Calculated properties

r2SCAN predicts that manganese dissolved at low concentration in orthorhombic CaPtAl (Pnma) (remark: it replaces Al) has a solution enthalpy at the solid solubility limit of 0.16 eV, a solute misfit volume of 2.4 Å³ per solute atom and a magnetic moment of the solute atom of 4.1 μ_B.
r2SCAN gives aluminum dissolved at low concentration in orthorhombic HfMoN2 (Pnma) (remark: it replaces Hf) a solution enthalpy at the solid solubility limit of 1.75 eV and a solute misfit volume of -1.8 Å³ per solute atom.
r2SCAN predicts that aluminum dissolved at low concentration in B35 CoSn (remark: it replaces Sn) has a solution enthalpy at the solid solubility limit of 0.38 eV and a solute misfit volume of -6.3 Å³ per solute atom.
r2SCAN predicts that tungsten dissolved at low concentration in cubic V3Ni (Pm-3n) (remark: it replaces Ni) has a solution enthalpy at the solid solubility limit of 0.33 eV and a solute misfit volume of 6.5 Å³ per solute atom.
r2SCAN gives dilute substitutional zirconium on the iron site in tetragonal Fe2B (I4/mcm) a solution enthalpy at the solid solubility limit of 3.17 eV, a solute misfit volume of 10.3 Å³ per solute atom and a magnetic moment of the solute atom of -0.2 μ_B.
r2SCAN gives a dilute As solute in Pd16S7 (I-43m) (remark: it replaces S) a solution enthalpy at the solid solubility limit of 0.63 eV and a solute misfit volume of 3.6 Å³ per solute atom.
r2SCAN gives dilute substitutional boron on the germanium site in tetragonal LaAlGe (I4_1md) a solution enthalpy at the solid solubility limit of 0.78 eV and a solute misfit volume of -13.2 Å³ per solute atom.
r2SCAN predicts that strontium dissolved at low concentration in C15 TaCo2 (remark: it replaces Ta) has a solution enthalpy at the solid solubility limit of 3.33 eV, a solute misfit volume of 9.0 Å³ per solute atom and a magnetic moment of the solute atom of -0.1 μ_B.
r2SCAN predicts that a dilute Si solute in B82-Zr2Al (P63/mmc) (remark: it replaces Al) has a solution enthalpy at the solid solubility limit of 0.55 eV and a solute misfit volume of -5.2 Å³ per solute atom.
r2SCAN predicts that yttrium dissolved at low concentration in hexagonal La10Si8O3 (P6/mmm) (remark: it replaces La) has a solution enthalpy at the solid solubility limit of -0.18 eV and a solute misfit volume of -10.3 Å³ per solute atom.
r2SCAN gives tellurium dissolved at low concentration in hexagonal Pd2Si (remark: it replaces Si) a solution enthalpy at the solid solubility limit of 0.47 eV and a solute misfit volume of 12.8 Å³ per solute atom.
r2SCAN gives a dilute Al solute in Ti6Si2B (P-62m) (remark: it replaces Si) a solution enthalpy at the solid solubility limit of 0.43 eV and a solute misfit volume of 4.3 Å³ per solute atom.
r2SCAN predicts that a dilute Zr solute in Ni3Sn4 (C2/m) (remark: it replaces Sn) has a solution enthalpy at the solid solubility limit of 1.18 eV and a solute misfit volume of 0.3 Å³ per solute atom.
r2SCAN predicts that hafnium dissolved at low concentration in tetragonal Ru4Al3B2 (P4/mmm) (remark: it replaces Al) has a solution enthalpy at the solid solubility limit of 0.51 eV and a solute misfit volume of 6.8 Å³ per solute atom.
r2SCAN predicts that dilute substitutional fluorine on the nitrogen site in WC-type NbN (P-6m2) has a solution enthalpy at the solid solubility limit of 3.28 eV and a solute misfit volume of 3.1 Å³ per solute atom.
r2SCAN gives copper dissolved at low concentration in AlB2-type YB2 (remark: it replaces B) a solution enthalpy at the solid solubility limit of 1.59 eV, a solute misfit volume of 9.4 Å³ per solute atom and a binding energy Eb of the most strongly bound adjacent solute–vacancy pair of 0.71 eV.
r2SCAN gives indium dissolved at low concentration in hexagonal YSi2 (P6/mmm) (remark: it replaces Si) a solution enthalpy at the solid solubility limit of 0.58 eV, a solute misfit volume of 14.0 Å³ per solute atom and a binding energy Eb of the most strongly bound adjacent solute–vacancy pair of 0.49 eV.
r2SCAN gives a dilute Fe solute in orthorhombic PtSi (Pnma) (remark: it replaces Pt) a solution enthalpy at the solid solubility limit of -0.16 eV, a solute misfit volume of -6.9 Å³ per solute atom and a magnetic moment of the solute atom of 0.8 μ_B.
r2SCAN gives aluminum dissolved at low concentration in D019 Co3Pt (P6_3/mmc) (remark: it replaces Co) a solution enthalpy at the solid solubility limit of 0.78 eV and a solute misfit volume of 2.8 Å³ per solute atom.
r2SCAN predicts that dilute substitutional boron on the germanium site in A15 Mo3Ge (Pm-3n) has a solution enthalpy at the solid solubility limit of 1.73 eV and a solute misfit volume of -6.7 Å³ per solute atom.
r2SCAN gives rhodium dissolved at low concentration in L12 ScAl3 (remark: it replaces Al) a solution enthalpy at the solid solubility limit of 0.71 eV and a solute misfit volume of -2.9 Å³ per solute atom.
r2SCAN predicts that a dilute Si solute in τ-MnAl (P4/mmm) (remark: it replaces Al) has a solution enthalpy at the solid solubility limit of 0.12 eV and a solute misfit volume of -4.3 Å³ per solute atom.
r2SCAN predicts that silicon dissolved at low concentration in rock-salt TiN (remark: it replaces Ti) has a solution enthalpy at the solid solubility limit of 2.22 eV and a solute misfit volume of -2.8 Å³ per solute atom.
r2SCAN predicts that a dilute P solute in Mn2Ge (P63/mmc) (remark: it replaces Ge) has a solution enthalpy at the solid solubility limit of 0.86 eV and a solute misfit volume of -4.9 Å³ per solute atom.